O(2×2)/Ru(0001) surface with hcp-site O at 1/4 ML coverage, surface Ru atom (bonded to 9 Ru, and to S of the adsorbate; 1.2 Å below the adsorbate-free surface's top heavy atom) beside intact adsorbed EtSH, θ = 0.99 nm⁻² by RPBE ΔSCF on r2SCAN+rVV10 geometries (remark: its lab check passed, but had no case like this) -> core-level Ru 3d5/2 binding energy (from the Fermi level, calibrated to one measured line) 279.68 eV, core-level Ru 3d5/2 binding-energy shift (relative to the substrate's own line) -0.32 eV
bare RuAl(110), surface Ru atom (bonded to H, 6 Al and 4 Ru; level with the adsorbate-free surface's top heavy atom) beside intact adsorbed HfCp(NMe2)3, coverage 1.00 per nm² by RPBE ΔSCF on r2SCAN+rVV10 geometries (remark: its lab check passed, but had no case like this; partly dissociated, with a bond stretched by over 18%; its calibration, in a metal, may not carry over; at best metastable, as a reacted form is lower) -> core-level Ru 3d5/2 binding energy (from the Fermi level, calibrated to one measured line) 278.55 eV